crystal; space group; case; functional; remark; result; lab value
vacancy-ordered double perovskite Cs2WCl6; Fm-3m; -; r2SCAN+rVV10; doubtful: it includes the strain energy of another functional's geometry; formation energy from the elements -1.66 eV per atom; formation enthalpy = -1446 kJ/mol (298 K, combustion calorimetry)
tetragonal SrPd2As2; I4/mmm, #139; -; PBEsol; -; D(E) averaged from about 0.2 eV below to about 0.2 eV above E_F 0.405 states/eV per atom; -
LuGaO3; P63/mmc; +0.75% shear strain between [0001] and [11-20]; PBEsol; -; m_e* 0.30 m_e; -
trigonal ordered CuGaS0.75Se1.25; P3m1, #156; -; PBE+D3(BJ); -; cell volume per atom 21.0 Å^3/atom; -
niobium diselenide; -; 2D slab; SevenNet-l3i5 (machine-learned potential); -; softest optical mode frequency at q = 0 (negative if unstable) 122.9 1/cm; -
tetragonal ThCr2Si2; I4/mmm, #139; -; PET-OMat-S (machine-learned potential); -; "isotropic shear modulus μ (Hill approximation) 60.90 GPa; aggregate Young's modulus Y (VRH) 157.3 GPa; VRH Poisson's ratio 0.292; isotropic aggregate V_P 5.231 km s⁻¹; transverse sound velocity v_t of the polycrystalline aggregate 2.836 km s⁻¹; elastic Debye temperature θ_D 365.0 K"; -
wurtzite magnesium oxide; P63mc, #186; +2% biaxial strain in the (10-10) plane, other dimensions held; GW (G0W0 from PBE); -; calculated E_gap 5.31 eV; unstrained MgO (rocksalt, Fm-3m): band gap = 7.5 eV (direct)
orthorhombic WNbV2O8; Cmmm, #65; -; LDA; -; cell volume per atom 10.3 Å^3/atom; -
tetragonal Pt2CuIn; P4/mmm, #123; +1% uniaxial strain along [100]; PBE; -; "D(E) averaged from about 0.2 eV below to about 0.2 eV above E_F 0.270 states/eV per atom; E_strained − E_unstrained 0.526 meV per atom; axial stress under uniaxial loading (tensile positive) 1.157 GPa"; -
rhombohedral MgPbZn3S5; R3m, #160; -; PW91; -; hole conductivity effective mass (directional harmonic mean) 1.516 m_e; -
monoclinic TiTaAl6; C2/m, #12; -; LDA; -; formation energy from the elements -0.39 eV per atom; -
tetragonal SrPd2AsP; I4mm, #107; -; LAK; -; calculated E_gap 0.00 eV; -